Simulation summary

Within DFT-PBEsol, a neutral vacant Ni site in CuNi (space group P4/nmm) (32-atom supercell) is found to have a mean outward NN displacement Δr around the defect of -0.027 Å and a maximum host-atom displacement of 0.046 Å.

hexagonal gadolinium sesquioxide was studied in DFT-r2SCAN, where its largest single-site spin moment (m_max) equals 6.828 Bohr magnetons.

A C substitutional on N in indium mononitride (InN) (25% C-doped) was studied in DFT-HSE06, where its calculated highest occupied to lowest unoccupied eigenvalue gap equals 0.000 eV.

Within AM05, the (001) Sn2Ni3Au2 surface (space group C2/m) (15.1 Å thick) (remark: doubtful: it includes the strain energy of another functional's geometry) is found to have a surface formation energy of 1.33 J/m2.

A N substitutional on C in 2H-carborundum (space group P63mc) (biaxial ε∥ = +1.5% on (0001), doping level 1/18) was studied in DFT-PBE, where its cell length a equals 3.136 Å, its length of lattice vector c equals 5.047 Å, its ⟨dNN⟩ (dopant site, 4-fold coordination) equals 1.940 Å and its relative change in volume per atom equals -0.500 %.

NaLi2TlTe3 (space group P4/mmm) was studied in DFT-PBE, where its mass per unit volume equals 4.509 g/cm³, its mean nearest-neighbour distance equals 2.989 Å, its cell length a equals 6.221 Å, its length of lattice vector c equals 5.938 Å, its avg. distance from Li to its 4 NNs equals 3.040 Å and its avg. distance from Na to its 4 NNs equals 3.110 Å.

A two-dimensional crystal of ordered GaTe0.5Se0.5 (space group P3m1) (1-layer) was studied in HSE06@PBE (remark: doubtful), where its electron affinity equals 3.88 eV.

Within DFT-PBEsol, the (100) Si3GeSn2 surface (space group Imm2) (6.2 Å thick hydrogen-passivated film) is found to have an ionisation energy of 4.60 eV.

Within PBE+D3(BJ), ordered Hf0.5Ti0.5Te2 (space group P-3m1) is found to have a cell length a of 3.782 Å and a length of lattice vector c of 12.89 Å.

Neutral B at an interstitial site in B20 BeAu (32-atom supercell) was studied in DFT-r2SCAN, where its maximum host-atom displacement equals 0.256 Å.

the (100) ordered In0.5Ga0.5N surface (space group Pmn21) (6.8 Å thick) was studied in PBE+D3(BJ) (remark: doubtful: it includes the strain energy of another functional's geometry), where its surface formation energy equals 1.55 J/m2.

Within DFT-PBE, a two-dimensional crystal of rhombohedral boron nitride (4 ML) (remark: doubtful) is found to have an electron affinity of 1.40 eV. As measured, BN (cubic, F-43m) has an electron affinity of -0.3 eV.

Within PBE+D3(BJ), PbSnMg2O4 (space group I4mm) is found to have a calculated bandgap of 1.37 eV.

Within WC, the (001) surface of CoCu (space group P2/m) (12.1 Å film) (remark: doubtful: it includes the strain energy of another functional's geometry) is found to have a surface formation energy of 2.31 J/m2.

A two-dimensional crystal of Pt2Sn2S7Se (space group Cm) (2 ML) was studied in LAK (remark: doubtful), where its ionisation energy equals 6.73 eV.

Within SCAN, ordered WS0.25Se1.75 (space group Cm) (remark: doubtful: it includes the strain energy of another functional's geometry) is found to have a formation energy per atom of -0.55 eV atom⁻¹.